Computed values

r2SCAN meta-GGA predicts that K2MnF6 (dipotassium hexafluoromanganate) (#225) has a mass density of 3.07 g/cc, a decomposition energy ΔE_d (compound minus competing phases) of -57 meV per atom and a cohesive energy of the solid of 4.14 eV per atom. When it is measured, the density is 2.891 g/cm³ (cubic, K2PtCl6 type, X-ray diffraction).

r2SCAN meta-GGA predicts that the (10-2) surface of TlV3O8 (P21/m) has a surface energy σ of 0.27 J/m^2.

HSE06, with r²SCAN's spin-orbit correction gives Ag2InGaTe2Se2 (#5) (wavelength: 450, thickness: 2000, diameter: 20, bias: 3, gap: HSE06, bands: semilocal) a computed photodiode band gap of 1.01 eV.

HSE06 hybrid DFT predicts that In2TeS4 (#12) (carriers: both) has a min[E_VB1(k) − E_VB2(k)] for the top two valence bands near the VBM (HSE06) of 0.60 eV and an averaged effective mass of the heavier carrier type with the HSE06 hybrid functional of 1.424 m_0.

r2SCAN meta-GGA gives RbMn6O12 (#2) a heat of formation of -2.08 eV per atom.

r2SCAN meta-GGA predicts that a (010)-oriented surface of Cs2Au4Cd5 (#69) has a surface energy σ of 0.33 J/m^2.

r2SCAN meta-GGA predicts that Mg2HgSe3 (Cc) has a magnetic moment of 0.00 Bohr magnetons per atom.

Boltzmann equation in the hybrid HSE06+D3 predicts that AlSiS (#166) has a ratio of maximum to minimum directional lattice thermal conductivity at 300 K from the Boltzmann transport equation with HSE06 of 8.89, a κ_C/(κ_P + κ_C) at 300 K (phonon BTE, HSE06) of 0.26 %, a HSE06 mean relative line width of the phonon modes at 300 K from the Peierls-Boltzmann equation of 0.52 %, a HSE06-BTE phonon thermal conductivity at 300 K, minimised over all directions of 4.57 W/(m·K), a HSE06-BTE ⟨κ_l⟩ at 300 K of 28.57 W/(m·K) and a directionally averaged HSE06 κ_L at 300 K with 20 nm grains of 6.86 W/(m·K).

Boltzmann equation in the hybrid HSE06 gives Nb2O5 (diniobium pentoxide) (#5) (remark: relaxed again into space group C2/m, with a volume 57% larger than its try's) a κ_C/(κ_P + κ_C) at 300 K (phonon BTE, HSE06) of 15.61 %, a ratio of maximum to minimum directional lattice thermal conductivity at 300 K from the Boltzmann transport equation with HSE06 of 2.42, a HSE06-BTE phonon thermal conductivity at 300 K, minimised over all directions of 1.78 W/(m·K), a HSE06 mean relative line width of the phonon modes at 300 K from the Peierls-Boltzmann equation of 6.95 %, a HSE06-BTE ⟨κ_l⟩ at 300 K of 3.43 W/(m·K) and a directionally averaged HSE06 κ_L at 300 K with 20 nm grains of 2.37 W/(m·K). Measurements on Nb2O5 (amorphous) find a thermal conductivity of 1.1 W/(m K) (film, 298 K, after heating to 500 C, picosecond thermoreflectance).

the Boltzmann equation for a metal (r²SCAN, scaled by Ziman's formula, with PBEsol's spin-orbit correction) gives indium(II) telluride-II a phonon-limited resistivity at 77 K from the Ziman formula (r2SCAN, including any spin-orbit correction) of 5.45 μΩ-cm.

r²SCAN+DMFT at 600 K with no U on the anions, paramagnetic gives spinel LiTi2O4 (Fd-3m) a lowest plasmon energy (DMFT, best-conducting or mean polarization) of 1.46 eV.

GGA-PBEsol gives ScMo (Pm-3m) a mass density of 6.69 g/cc, a decomposition energy ΔE_d (compound minus competing phases) of 396 meV per atom and an electronic density of states at the Fermi level N(E_F) of 1.84 per eV per atom.

r2SCAN meta-GGA predicts that KLiSi2O5 (#4) has a highest Γ-point phonon frequency without LO–TO splitting of 1099 cm⁻¹, a Raman shift of the strongest line from 700 to 1400 cm⁻¹ of 1098 cm⁻¹, a Raman scattering efficiency of the strongest peak in the 700–1400 cm⁻¹ range of 6.9 10⁻⁹ per cm and steradian, an area of the most intense Raman band in the 700–1400 cm⁻¹ range as a percentage of the full-spectrum area of 10 % and a total Raman dS/dΩ (non-LO modes, 700–1400 cm⁻¹) of 14.6 10⁻⁹ per cm and steradian.

r2SCAN meta-GGA predicts that HfF4 (hafnium fluoride) (#15) has a heat of formation of -4.07 eV per atom. When it is measured, the formation enthalpy is -461.4 kcal/mol (monoclinic, 298 K).

HSE06 hybrid DFT predicts that SrIrO4 (#15) has a computed E_g (direct) of 1.92 eV and a computed E_gap with SO coupling of 1.88 eV.

r2SCAN meta-GGA gives Sc5CS4 (#87) a mass density of 3.60 g/cc, a decomposition energy ΔE_d (compound minus competing phases) of 23 meV per atom, a cohesive energy of the solid of 5.86 eV per atom and an electronic density of states at the Fermi level N(E_F) of 0.44 per eV per atom.

r²SCAN, quasi-harmonic to first order gives Mg2GeSiP4 (#82) an axial thermal expansivity (1/c)(dc/dT) at 300 K from the r2SCAN meta-GGA of -2.9 ppm/K.

GGA-PBEsol gives a (332)-oriented surface of Zr2Ge (#140) a surface energy σ of 2.09 J/m^2.

isotropic Eliashberg theory in r²SCAN predicts that NaBaNb2O6 (#123) has a T_c from the isotropic Eliashberg equations using r2SCAN with any SOC correction applied of 0.0 K.

r2SCAN meta-GGA gives TiMnZnGa (#47) a heat of formation of -0.32 eV per atom.

r2SCAN meta-GGA gives a (001)-oriented surface of Hf2Zr2C3 (#12) a surface energy σ of 2.15 J/m^2.

G₀W₀@r²SCAN predicts that SrCu2Ga (#166) has a τ_e at 2 eV (G₀W₀) of 4.6 fs, an inelastic mean free path (IMFP) of 2 eV electrons from G₀W₀ of 3.1 nm, an inelastic mean free path (IMFP) of 5 eV electrons from G₀W₀ of 0.9 nm, a quasihole lifetime at 2 eV from one-shot GW of 6.5 fs and a hole IMFP at 2 eV (G0W0) of 3.4 nm.

G₀W₀@r²SCAN (with r²SCAN's spin-orbit coupling added) predicts that chalcopyrite-ordered Ga2SbAs has a computed G0W0+SOC direct band gap of 0.93 eV and a smallest vertical gap minus band gap by single-shot GW including spin-orbit effects of 0.00 eV.

Boltzmann equation in r²SCAN gives Nb3N2 (R-3c) (remark: without scattering by electrons; metallic, and in good metals electrons carry most of the heat; the lattice part leaves out scattering by electrons, so may be too high) an electronic thermal conductivity at 300 K from the Wiedemann–Franz law (r2SCAN) of 16.00 W/(m·K), a lattice thermal conductivity anisotropy ratio κ_max/κ_min at 300 K (BTE, r2SCAN) of 1.01, a κ_lat along the lowest-conductivity axis (T = 300 K, BTE, r²SCAN) of 57.20 W/(m·K) and an isotropic average of the lattice thermal conductivity at 300 K at the r2SCAN level of 57.65 W/(m·K).

r2SCAN meta-GGA gives MgAl2GeN4 (#31) (temperature: 300) a lattice contribution to the thermal conductivity at 300 K, maximized over direction (Boltzmann equation, r2SCAN functional) of 92.51 W/(m·K), a directionally averaged lattice thermal conductivity κ_l at 300 K for a monoisotopic composition (Peierls–Boltzmann equation, r2SCAN) of 98.76 W/(m·K), a four-phonon (4ph) share of scattering among the phonons responsible for heat transport at 300 K from the Peierls–Boltzmann equation in r2SCAN of 1.6 %, a κ-weighted median phonon MFP (r2SCAN, BTE, 300 K) of 348.2 nm, a lattice thermal conductivity along the a axis at 300 K from the Boltzmann transport equation with r2SCAN of 92.40 W/(m·K) and a κ_lat,b (300 K, BTE, r2SCAN) of 84.60 W/(m·K).

r2SCAN meta-GGA gives the (10-12) surface of CaZnSi (P63/mmc) a surface energy σ of 1.05 J/m^2.

HSE06 hybrid DFT gives tetragonal double perovskite barium holmium tantalate (remark: without spin-orbit coupling) a m*_DOS,e (HSE06) of 1.83 m_0, a HSE06 Fermi surface complexity factor for electrons of 4.9, a HSE06 electron effective mass along the lightest direction of 0.47 m_0, a m_e* (HSE06, heaviest direction) of 0.77 m_0, a minimum vertical separation between the two lowest conduction bands near the CBM (HSE06) of 0.00 eV and an assured n-type complexity factor calculated with the HSE06 hybrid functional of 4.9.

HSE06, with r²SCAN's spin-orbit correction predicts that PdTeI2 (P-1) (wavelength: 850, thickness: 800, diameter: 10, bias: 2.8, gap: HSE06, bands: hse06, hole mobility: 4.9) (remark: with an input set by hand) has a computed photodiode band gap of 0.50 eV.

r²SCANh gives IrVO5 (#15) a computed E_g (direct) of 1.02 eV, a mass density of 5.88 g/cc and a decomposition energy ΔE_d (compound minus competing phases) of 82 meV per atom.

r2SCAN meta-GGA gives CsPaO3 (#221) a magnetic moment of 0.00 Bohr magnetons per atom.

HSE06 hybrid DFT gives CsP3O8 (P-3) a computed energy band gap of 7.29 eV.

HSE06 hybrid DFT gives AlTi2O5 (C2/m) a heat of formation of -3.12 eV per atom.